r²SCAN+rVV10 predicts that a surface Ta atom (bonded to 5 N, and to Si of the adsorbate; 0.5 Å below the adsorbate-free surface's top heavy atom; one of 2 alike) beside reacted Si2H6 (split into 2 × SiH3 (on Ta)) on bare cubic TaN(100), distorted (coverage 0.65 per nm²) (remark: the thin slab distorts; the surface is metastable, as it has a lower form; other products may be lower) has a length of the shortest tantalum–nitrogen bond of 2.21 Å, a largest bond length d(Ta–N) of 2.36 Å and a Ta(surface)-Si(adsorbate) bond distance of 2.60 Å.